Simulation summary

| formula | space group | system | method | remark | result | experimental value |
|---|---|---|---|---|---|---|
| hexagonal BP | P-6m2 | - | r²SCAN | - | formation energy per atom 0.99 eV atom⁻¹ | BP (cubic, F-43m): formation enthalpy -27.6 kcal/mol, or -0.598 eV/atom (298 K) |
| monoclinic GeTe2 | P21/c | at 6 GPa | HSE06+D3(BJ) | - | computed energy gap 0.00 eV | GeTe2 (phase not stated): optical gap 0.82 eV (film, annealed at 100 °C, partly crystallised, Tauc plot) |
| Hf2ZrAg | P4/mmm | - | HSE | - | computed energy gap 0.00 eV | - |
| Ti2InC MAX phase | - | -1.5% uniaxial strain along [0001] | DFT-LDA | - | average DOS within approximately ±0.2 eV of the Fermi level 0.305 states/eV per atom; elastic strain energy 2.750 meV per atom; uniaxial stress σ (positive in tension) -3.935 GPa | - |
| tetragonal ScTiP2 | P4/mmm | - | GGA-PBEsol | - | formation energy per atom -1.33 eV atom⁻¹ | - |
| PdSe2I6 | P-1 | at 4 GPa | rev-vdW-DF2 | without LO-TO splitting | highest optical phonon frequency at Γ 234 cm^-1 | - |
| cubic SrCaSc4O8 | F-43m | - | AM05 | doubtful: it includes the strain energy of another functional's geometry | mixing enthalpy with respect to Fd-3m CaSc2O4 and Fd-3m SrSc2O4 3.214 meV per atom | - |
| Ba2HFCl2 | P-4m2 | - | optB88-vdW | - | Voigt–Reuss–Hill shear modulus 20.30 GPa; VRH-averaged elastic modulus E 52.90 GPa; elastic constant C11 75.12 GPa; elastic constant C12 26.59 GPa; elastic constant C13 34.21 GPa | - |
| orthorhombic Sc3InY2N6 | Pmmm | - | GGA-PBEsol | - | bulk modulus B 190 GPa | - |
| rhombohedral CaReF6 | R-3 | +2% biaxial strain in the (11-20) plane | GGA-PBEsol | - | largest local magnetic moment (spin contribution) 1.704 Bohr magnetons; elastic strain energy 2.444 meV per atom; mean in-plane stress (negative in compression) 1.300 GPa | - |
| layered LiNbO2 | - | -1% uniaxial strain along [11-20] | GGA-PBEsol | - | frequency of the lowest Γ-point optical mode (negative values denote imaginary frequencies) 69.65 cm^-1; average electronic part of the relative permittivity 8.505; n∞ (orientational average) 2.916 | - |
| trigonal NiSe2 | P-3m1 | - | DFT-LDA | - | average DOS within approximately ±0.4 eV of the Fermi level 0.493 states/eV per atom | - |
| orthorhombic Sr2IrRhN2 | Pmmm | - | GGA-PBEsol | - | average DOS within approximately ±0.2 eV of the Fermi level 0.355 states/eV per atom; Voigt–Reuss–Hill shear modulus 55.94 GPa; VRH-averaged elastic modulus E 144.3 GPa; isotropically averaged Drude plasma energy 5.301 eV; direction-averaged resistivity scaling figure of merit (ρ0λ) 13.57 10⁻¹⁶ Ω m²; ν (Hill average) 0.290 | - |
| trigonal ScAg2InO4 | P-3m1 | - | r²SCAN | - | unit-cell parameter a 3.243 Å; lattice parameter c 12.53 Å; density ρ 6.399 g/cc; average nearest-neighbour interatomic distance 2.095 Å | - |
| rhombohedral BaCrF6 | R-3m | -1% biaxial strain in the (0001) plane | GGA-PBEsol | without LO-TO splitting | highest optical phonon frequency at Γ 610 cm^-1 | - |
| monoclinic BaSe2Te | Cc | - | r²SCAN | doubtful: it relaxed to a cell whose proportions differ from the given one's by over 8% | aggregate shear-wave velocity VS 1.349 km/s; Debye temperature from elastic constants 133.3 K | - |
| monoclinic Sr2YAgSe4 | P2/m | - | PET-OMAD-S (machine-learned potential) | - | formation energy per atom -1.58 eV atom⁻¹ | - |
| trigonal Ca3SSe2 | P-3m1 | at 0.5 GPa | DD-RSH-CAM | - | computed minimum direct band gap 4.523 eV | - |
| monoclinic HgN6 | C2 | on the lattice of ZnN6 | PET-OMat-S (machine-learned potential) | without LO-TO splitting | highest optical phonon frequency at Γ 2229 cm^-1 | - |
| tetragonal WOCl4 | I4 | - | rVV10 | - | frequency of the lowest Γ-point optical mode (negative values denote imaginary frequencies) 83.46 cm^-1 | - |
| chalcopyrite CuAlS2 | I-42d | +3% uniaxial strain along [001] | r²SCAN | - | mean strain normal to the load axis -1.140 % | - |
| monoclinic CsTlIn2Br4 | P2/m | - | MS2 | doubtful | conduction-band effective mass 0.41 m0 | - |
| hexagonal VSe | P63/mmc | - | SCAN | not the ground state | net magnetization 1.50 Bohr magnetons per atom | - |
| tetragonal SrGaSn3 | I4mm | - | HSE | doubtful: it includes the strain energy of another functional's geometry | formation energy per atom -0.25 eV atom⁻¹ | - |
| tetragonal Rb2SF4Cl2 | I4/m | - | GW (G0W0@r2SCAN) | - | computed minimum direct band gap 4.619 eV | - |
| tetragonal MnCuZn6 | P4/mmm | +2% biaxial strain in the (001) plane, other dimensions held | r²SCAN | - | average DOS within approximately ±0.2 eV of the Fermi level 0.264 states/eV per atom; spin polarization near EF -24.70 %; largest local magnetic moment (spin contribution) 3.775 Bohr magnetons; elastic strain energy 7.163 meV per atom; mean in-plane stress (negative in compression) 3.954 GPa | - |
| tetragonal Rb2NaInF6 | I4/m | - | DFT-LDA | doubtful: it includes the strain energy of another functional's geometry | formation energy per atom -2.94 eV atom⁻¹ | - |
| monoclinic Ca2Sc3GaTe8 | Pm | - | r²SCAN | - | computed minimum direct band gap 1.047 eV | - |
| tetragonal NaAuC2 | P4/mmm | - | GGA-PBEsol | - | mean atomic volume 18.0 Å^3/atom | - |
| cubic Sr2LuPO6 | Fm-3m | - | GGA-PBEsol | without LO-TO splitting | highest optical phonon frequency at Γ 834 cm^-1 | - |
| antiperovskite Mn3PtN | Pm-3m | - | AM05 | not the ground state | net magnetization 1.94 Bohr magnetons per atom | - |
| zinc-blende BeSe | F-43m | -2.4% biaxial strain in the (111) plane | AM05 | - | mean atomic volume 16.3 Å^3/atom | - |